1. amorphous In-Ga-Zn-O (In:Ga:Zn = 1:1:4), O atom (neighbours Ga at 1.89 Å (which has 4 O), Zn at 1.91 Å (4 O), In at 2.13 Å (5 O); 2.3 Å from the defect) at an O vacancy (charge +2; the missing O was bonded to 1 In, 1 Ga and 1 Zn; nearest metals In at 2.3 Å, Zn at 2.5 Å, Ga at 2.7 Å, In at 3.4 Å and In at 3.5 Å): r2SCAN ΔSCF (remark: not checked against measurements; a learned potential made the glass; without the cell's charged background, about 0.2 eV higher per unit of positive charge) O 1s XPS binding energy shift vs. the mean over O atoms in the defect-free film 0.13 eV
2. α-quartz SiO2 (P3221), Zr on Si's site next to a vacancy of O, charge +2, atom: O with 3 Si at 1.77 to 1.84 Å, 1.8 Å from the defect: HSE06 ΔSCF on r2SCAN geometries (remark: such values missed their lab check; an unsure alignment) ΔBE(O 1s) vs. defect-free bulk 3.46 eV
3. hydroxylated m-HfO2(-111) with terminal and bridging OH coverages of 2.3 and 2.3 nm⁻², O atom (in C8H21HfN2O; bonded to H and Hf, and to Hf of the surface; donating an H bond to O) of the adsorbed product of the step O-Hf(NEt2)3* + H2O → O-Hf(NEt2)2(OH)* + HNEt2 (earlier: Hf(NEt2)4 binds at O-H and loses NEt2 as HNEt2), at a coverage of 0.76/nm²: PBEsol ΔSCF on r2SCAN+rVV10 geometries (remark: not checked against measurements; the product may have lower forms) ΔE_B(O 1s) relative to O bound to 2 H in H2O(g) -3.21 eV
4. orthorhombic Hf0.5Zr0.5O2 film between (001)-oriented tungsten electrodes, with 6.0 extra oxygen atoms per square nanometer, O atom (bonded to 1 W at 2.05 Å and 2 Zr at 2.14 to 2.19 Å; 2.6 Å from the defect's centre; 2.0 Å into the orthorhombic Hf0.5Zr0.5O2 from the electrode's outer plane that the polarization points towards) at H on O's site (1.1 Å outside the electrode's outer plane that the polarization points towards) in a stack: PBEsol ΔSCF on r2SCAN geometries (remark: atoms' shifts narrowly missed their lab check; one small model of the interface; the stack has a lower, rebuilt form; includes a wider rearrangement of the stack; the shift's zero is unsure by a few tenths of an eV) core-level O 1s binding-energy shift (relative to the mean line 3 to 5.5 Å from the metal in the orthorhombic Hf0.5Zr0.5O2 without the defect) -0.28 eV, initial-state part of the O 1s shift (relative to the mean line 3 to 5.5 Å from the metal in the orthorhombic Hf0.5Zr0.5O2 without the defect) 0.44 eV, final-state (screening) part of the O 1s shift (relative to the mean line 3 to 5.5 Å from the metal in the orthorhombic Hf0.5Zr0.5O2 without the defect) -0.72 eV
5. low-density a-InGaZnO4 (ρ = 5.24 g/cm³), O atom (neighbours Ga at 1.81 Å (which has 4 O), Zn at 1.93 Å (4 O), Zn at 1.95 Å (4 O)), quenched sample no. 5, free of defects: HSE06 ΔSCF on r2SCAN geometries (remark: not checked against measurements; a learned potential made the glass) O 1s XPS binding energy shift vs. the mean over O atoms in the defect-free film -0.65 eV
6. amorphous In-Ga-Zn-O (In:Ga:Zn = 2:2:1), O atom (of a hydroxyl; neighbours Ga at 2.02 Å (which has 5 O), Zn at 2.07 Å (4 O), In at 2.48 Å (6 O); H at 0.979 Å; 0.98 Å from the defect) at interstitial H (charge +1; as a hydroxyl; nearest metals Ga at 2.5 Å, Zn at 2.6 Å, In at 2.8 Å, In at 2.8 Å and In at 3.0 Å): HSE06 ΔSCF on r2SCAN geometries (remark: a learned potential made the glass; without the cell's charged background, about 0.2 eV higher per unit of positive charge) O 1s XPS binding energy shift vs. the mean over O atoms in the defect-free film 1.72 eV
7. a-InGaO (In:Ga = 1:1), O atom (neighbours Ga at 1.85 Å (which has 6 O), Ga at 1.96 Å (5 O), In at 2.01 Å (5 O); 2.88 Å from the defect) at an O vacancy holding one H (charge -1; as H on metal; the missing O was bonded to 1 In and 2 Ga; nearest metals Ga at 1.9 Å, Ga at 2.1 Å, In at 2.2 Å, In at 3.5 Å and Ga at 3.7 Å): LAK ΔSCF on r2SCAN geometries (remark: not checked against measurements; a learned potential made the glass; metals trap two of the electrons, and in HSE06 such forms are almost never as stable as charge +1; without the cell's charged background, about 0.2 eV higher per unit of positive charge) O 1s XPS binding energy shift vs. the mean over O atoms in the defect-free film -0.36 eV
8. amorphous Ga2O3, O atom (of a hydroxyl; neighbours Ga at 1.86 Å (which has 5 O), Ga at 1.95 Å (5 O); H at 0.970 Å; 0.97 Å from the defect) at interstitial H (charge +1; as a hydroxyl; nearest metals Ga at 2.3 Å, Ga at 2.3 Å, Ga at 2.8 Å, Ga at 2.8 Å and Ga at 3.2 Å): HSE06 ΔSCF on r2SCAN geometries (remark: a learned potential made the glass; without the cell's charged background, about 0.2 eV higher per unit of positive charge) O 1s XPS binding energy shift vs. the mean over O atoms in the defect-free film 1.89 eV
9. amorphous In-Ga-Zn-O (In:Ga:Zn = 4:1:1), O atom (neighbours Ga at 1.79 Å (which has 4 O), Zn at 1.90 Å (4 O), In at 2.06 Å (6 O)), quenched sample no. 1, free of defects: LAK ΔSCF on r2SCAN geometries (remark: not checked against measurements; a learned potential made the glass) O 1s XPS binding energy shift vs. the mean over O atoms in the defect-free film 0.46 eV
10. SiO2/4H-SiC (polar faces), O atom (bonded to 2 Si at 1.61 to 1.62 Å with an angle of 165°; 2.9 Å from the defect's centre; 2.5 Å into the amorphous SiO2 from the interface at the Si face (0001) of 4H-SiC) at a Si dangling bond (backed by three C) with added F (charge 0; 0.1 Å into the 4H-SiC from the interface at the Si face (0001) of 4H-SiC) in a stack: r2SCAN ΔSCF on HSE06 geometries (remark: atoms' shifts narrowly missed their lab check; one small model of the interface) O 1s chemical shift from the average binding energy in the bulk-like region of the amorphous SiO2 in the absence of the defect -0.31 eV
11. SiO2 on (001) silicon, O atom (bonded to 2 Si at 1.62 to 1.63 Å with an angle of 148°; 2.0 Å from the defect's centre; 0.7 Å into the Si from the interface) at a Si dangling bond (backed by two Si and one O) with added F (charge 0; 0.7 Å into the Si from the interface) in a stack: PBEsol ΔSCF on HSE06 geometries (remark: atoms' shifts narrowly missed their lab check; one small model of the interface; includes this model's interface dipole) O 1s chemical shift from the average binding energy in the bulk-like region of the amorphous SiO2 in the absence of the defect -1.28 eV, initial-state component of the O 1s binding-energy shift, referenced to the average peak position inside the pristine a-SiO2 0.04 eV, core-hole relaxation contribution to the O 1s chemical shift vs. the defect-free a-SiO2 interior average -1.32 eV
12. amorphous In-Ga-Zn oxide (In:Ga:Zn = 1:1:2), O atom (of a hydroxyl; neighbours Zn at 2.03 Å (which has 4 O), Zn at 2.07 Å (4 O), In at 2.27 Å (6 O); H at 0.988 Å; 0.99 Å from the defect) at interstitial H (charge +1; as a hydroxyl; nearest metals Zn at 2.2 Å, Zn at 2.5 Å, Zn at 2.5 Å, In at 2.7 Å and Zn at 3.1 Å): r2SCAN ΔSCF (remark: a learned potential made the glass; without the cell's charged background, about 0.2 eV higher per unit of positive charge) O 1s XPS binding energy shift vs. the mean over O atoms in the defect-free film 1.64 eV
13. HfO2 (orthorhombic, (100) orientation) on SiO2 (amorphous), O atom (bonded to 1 O at 1.42 Å and 2 Hf at 2.03 to 2.16 Å; bonded to the added O; 0.1 Å into the orthorhombic HfO2 from the interface) at interstitial O (charge 0; 1.3 Å into the amorphous SiO2 from the interface) in a stack: r2SCAN ΔSCF on HSE06 geometries (remark: atoms' shifts narrowly missed their lab check; one small model of the interface) O 1s core-level shift relative to the same atom in the defect-free structure 1.48 eV
14. amorphous HfO2 on amorphous In3GaZn2O8, O atom (bonded to 1 H at 0.96 Å, 1 Zn at 2.14 Å and 2 Hf at 2.15 to 2.76 Å; bonded to the added H; 1.0 Å into the amorphous HfO2 from the interface) at interstitial H (charge +1; 0.2 Å into the amorphous HfO2 from the interface) in a stack: r2SCAN ΔSCF on HSE06 geometries (remark: atoms' shifts narrowly missed their lab check; one small model of the interface) O 1s core-level shift relative to the same atom in the defect-free structure 2.43 eV
15. a-GaZnO (Ga:Zn = 1:1), O atom (neighbours Zn at 1.96 Å (which has 4 O), Zn at 1.98 Å (4 O), Zn at 2.02 Å (4 O), Zn at 2.09 Å (5 O)), quenched sample no. 2, free of defects: LAK ΔSCF on r2SCAN geometries (remark: not checked against measurements; a learned potential made the glass) O 1s XPS binding energy shift vs. the mean over O atoms in the defect-free film -0.57 eV
16. amorphous Al2O3 on amorphous InGaZn4O7, O atom (bonded to 2 Al at 1.84 to 1.89 Å and 1 Zn at 1.87 Å; 3.2 Å from the defect's centre; 0.3 Å into the amorphous Al2O3 from the interface) at C on O's site with added H (charge +3; 1.8 Å into the amorphous InGaZn4O7 from the interface) in a stack: HSE06 ΔSCF (remark: atoms' shifts narrowly missed their lab check; one small model of the interface; includes a wider rearrangement of the stack; a lower structure may be missing; includes this model's interface dipole) O 1s chemical shift from the average binding energy in the bulk-like region of the amorphous InGaZn4O7 in the absence of the defect 0.55 eV
17. ZnO, F substitutional on O next to a Li substitutional on Zn (FO–LiZn), charge 0, atom: O with 1 Li at 1.93 Å and 3 Zn at 1.93 to 1.94 Å, 1.9 Å from the defect: r2SCAN ΔSCF (remark: such values missed their lab check) ΔBE(O 1s) vs. defect-free bulk -0.57 eV, initial-state term of ΔE_B(O 1s) (defective minus perfect crystal) -0.69 eV, final-state term of the O 1s CLS (referenced to the defect-free bulk) 0.12 eV
18. amorphous In-Ga-Zn-O (In:Ga:Zn = 3:1:1), O atom (neighbours Zn at 1.98 Å (which has 5 O), Zn at 2.12 Å (4 O), In at 2.14 Å (6 O), In at 2.23 Å (5 O); 3.48 Å from the defect) at an O vacancy holding one H (charge +1; as H on metal; the missing O was bonded to 2 In and 1 Zn; nearest metals In at 1.8 Å, Zn at 1.9 Å, In at 2.1 Å, In at 3.3 Å and Zn at 3.4 Å): LAK ΔSCF on r2SCAN geometries (remark: not checked against measurements; a learned potential made the glass; includes a lasting rearrangement of the glass; without the cell's charged background, about 0.2 eV higher per unit of positive charge) O 1s XPS binding energy shift vs. the mean over O atoms in the defect-free film -0.01 eV
19. amorphous Al2O3 on amorphous In3GaZn2O8, O atom (bonded to 1 H at 1.00 Å and 2 Al at 1.80 to 1.83 Å; bonded to the added H; 2.0 Å into the amorphous Al2O3 from the interface) at an O vacancy with added 2 H (charge +4; 0.3 Å into the amorphous In3GaZn2O8 from the interface) in a stack: r2SCAN ΔSCF on HSE06 geometries (remark: atoms' shifts narrowly missed their lab check; one small model of the interface; includes a wider rearrangement of the stack; the passivant doesn't stay bonded at the defect; a lower structure may be missing; includes this model's interface dipole) O 1s chemical shift from the average binding energy in the bulk-like region of the amorphous In3GaZn2O8 in the absence of the defect 3.32 eV
20. SiO2/Si0.5Ge0.5(001) strained to Si, O atom (bonded to 2 Si at 1.63 to 1.66 Å with an angle of 130°; 3.4 Å from the defect's centre; 0.8 Å into the amorphous SiO2 from the interface) at a Si dangling bond (backed by two Si and one Ge) (charge 0; spin moment 1 μB; 0.8 Å into the Si0.5Ge0.5 from the interface) in a stack: HSE06 ΔSCF (remark: atoms' shifts narrowly missed their lab check; one small model of the interface; the alloy is an ordered stand-in; the mean of any spin-split line) O 1s core-level shift relative to the same atom in the defect-free structure -0.01 eV
21. amorphous In-Ga-Zn-O (In:Ga:Zn = 10:1:1), O atom (neighbours In at 2.11 Å (which has 5 O), In at 2.19 Å (6 O), In at 2.24 Å (5 O), In at 2.33 Å (6 O)), quenched sample no. 1, free of defects: r2SCAN ΔSCF (remark: not checked against measurements; a learned potential made the glass) O 1s XPS binding energy shift vs. the mean over O atoms in the defect-free film 0.02 eV
22. amorphous In-Ga-Zn-O (In:Ga:Zn = 3:1:2), O atom (neighbours Zn at 1.92 Å (which has 4 O), Zn at 2.08 Å (4 O), In at 2.17 Å (6 O), In at 2.24 Å (5 O); 1.94 Å from the defect) at an O vacancy (charge +2; the missing O was bonded to 2 In and 1 Zn; nearest metals Zn at 2.0 Å, In at 2.3 Å, In at 2.6 Å, Ga at 3.2 Å and Zn at 3.3 Å): HSE06 ΔSCF on r2SCAN geometries (remark: not checked against measurements; a learned potential made the glass; without the cell's charged background, about 0.2 eV higher per unit of positive charge) O 1s XPS binding energy shift vs. the mean over O atoms in the defect-free film 0.57 eV
23. amorphous In-Ga-Zn-O (In:Ga:Zn = 4:2:3), O atom (neighbours In at 2.10 Å (which has 5 O), In at 2.18 Å (5 O), In at 2.18 Å (5 O), In at 2.52 Å (6 O); 2.43 Å from the defect) at an O vacancy holding two H (charge 0; as two H on metals; the missing O was bonded to 3 In; nearest metals In at 1.9 Å, In at 2.2 Å, In at 2.3 Å, Zn at 2.9 Å and Zn at 3.2 Å): LAK ΔSCF on r2SCAN geometries (remark: not checked against measurements; a learned potential made the glass) O 1s XPS binding energy shift vs. the mean over O atoms in the defect-free film -0.73 eV
24. Al2O3 on indium-terminated (001) InAs, O atom (bonded to 1 Al at 1.80 Å and 2 In at 2.05 to 2.13 Å; 0.2 Å into the InAs from the interface) in a stack: HSE06 ΔSCF (remark: atoms' shifts narrowly missed their lab check; one small model of the interface; includes this model's interface dipole) ΔE_B(O 1s) referenced to the average line position inside the a-Al2O3 layer -1.31 eV
25. SiO2 on Si3N4 (model 2), O atom (bonded to 3 Si at 1.80 to 1.86 Å; 1.8 Å from the defect's centre; 2.1 Å into the amorphous Si3N4 from the interface) at a Si dangling bond (backed by three N) (charge +1; 2.0 Å into the amorphous Si3N4 from the interface) in a stack: r2SCAN ΔSCF on HSE06 geometries (remark: atoms' shifts narrowly missed their lab check; one small model of the interface; includes this model's interface dipole) O 1s chemical shift from the average binding energy in the bulk-like region of the amorphous SiO2 in the absence of the defect 1.39 eV
26. amorphous In-Ga-Zn-O (In:Ga:Zn = 2:1:1), O atom (neighbours Zn at 1.96 Å (which has 4 O), Zn at 1.98 Å (4 O), In at 2.25 Å (5 O), In at 2.29 Å (6 O); 2.46 Å from the defect) at interstitial H (charge -1; as H on metal; nearest metals Zn at 1.6 Å, In at 2.1 Å, Ga at 2.7 Å, Zn at 2.8 Å and In at 3.2 Å): r2SCAN ΔSCF (remark: not checked against measurements; a learned potential made the glass; usually not the lowest form at this charge; without the cell's charged background, about 0.2 eV higher per unit of positive charge) O 1s XPS binding energy shift vs. the mean over O atoms in the defect-free film -0.34 eV
27. Al0.25Ga0.75N(0001)–Al2O3 interface structure, O atom (bonded to 3 Al at 1.77 to 1.81 Å; 5.4 Å into the amorphous Al2O3 from the interface at the Ga face (0001) of Al0.25Ga0.75N) in a stack: r2SCAN ΔSCF on HSE06 geometries (remark: atoms' shifts narrowly missed their lab check; one small model of the interface; the glass has partly ordered) ΔE_B(O 1s) referenced to the average line position inside the a-Al2O3 layer 0.44 eV
28. monoclinic HfO2(010) sandwiched between TiN(001) electrodes with an excess of 3.7 O atoms/nm², O atom (bonded to 1 Ti at 1.95 Å and 2 Hf at 2.12 to 2.21 Å; 3.1 Å from the defect's centre; 2.1 Å into the monoclinic HfO2(010) from the electrode's outer plane) at C on N's site (in the electrode's outer plane) in a stack: LAK ΔSCF on r2SCAN geometries (remark: atoms' shifts narrowly missed their lab check; one small model of the interface; the shift's zero is unsure by a few tenths of an eV) O 1s core-level shift relative to the mean binding energy 3 to 5.5 Å from the metal in defect-free monoclinic HfO2(010) -0.56 eV
29. m-ZrO2, Zn substitutional on Zr (ZnZr), charge -2, atom: O with 2 Zr at 1.99 to 2.01 Å and 1 Zn at 2.20 Å, 2.2 Å from the defect: PBEsol ΔSCF on r2SCAN geometries (remark: such values missed their lab check) O 1s binding energy shift with respect to the corresponding site in the pristine bulk -0.74 eV, ΔE_B(O 1s) relative to the perfect-crystal O site average -0.97 eV
30. amorphous In-Ga-Zn-O (In:Ga:Zn = 2:1:2), O atom (neighbours Ga at 1.82 Å (which has 4 O), Ga at 1.92 Å (5 O), Zn at 1.92 Å (4 O)), quenched sample no. 1, free of defects: LAK ΔSCF on r2SCAN geometries (remark: not checked against measurements; a learned potential made the glass) O 1s XPS binding energy shift vs. the mean over O atoms in the defect-free film 0.50 eV
31. HfO2 (orthorhombic, (100) orientation) on Al2O3 (amorphous), O atom (bonded to 2 Al at 1.92 to 1.96 Å and 2 Hf at 2.03 to 2.75 Å; 0.1 Å into the orthorhombic HfO2 from the interface) in a stack: HSE06 ΔSCF (remark: atoms' shifts narrowly missed their lab check; one small model of the interface) O 1s CLS (ref. mean BE inside o-HfO2) 0.09 eV
32. amorphous In-Ga-Zn-O (In:Ga:Zn = 2:3:1), O atom (neighbours Ga at 1.83 Å (which has 4 O), Zn at 1.95 Å (4 O), Zn at 1.98 Å (4 O); 2.85 Å from the defect) at an O vacancy holding one H (charge -1; as H on metal; the missing O was bonded to 1 In, 2 Ga and 1 Zn; nearest metals Zn at 1.5 Å, Ga at 1.8 Å, Ga at 2.1 Å, Zn at 2.6 Å and In at 3.6 Å): HSE06 ΔSCF on r2SCAN geometries (remark: not checked against measurements; a learned potential made the glass; metals trap two of the electrons, and in HSE06 such forms are almost never as stable as charge +1; without the cell's charged background, about 0.2 eV higher per unit of positive charge) O 1s XPS binding energy shift vs. the mean over O atoms in the defect-free film -0.46 eV